DFT results

## N,Cl-codoped polar orthorhombic ZrO2 (Pca2_1) with N on 3.12% and Cl on 3.12% of the anion sites, stress-free, Zr32O60N2Cl2 cell, single domain, axis 1 the long one and 3 along the polarization as counted from fluorite
PBEsol results
remark: not checked against measurements
elastic constant C44: 76 GPa
elastic constant C55: 80 GPa
elastic constant C66: 112 GPa

## interstitial H near the Al2O3/Ge(001) interface, 2.2 Å into the Ge from interface 2, the lower (001) face of Ge against Al2O3, bonded to 1 O at charge +1, bonded to 1 Ge at charge -1, Fermi level at the VBM of Ge, against H2 molecules
r2SCAN results
remark: one site in one model; not checked against measurements
defect formation energy E_f for q = 0: 1.11 eV
defect formation energy E_f for q = -1: 1.26 eV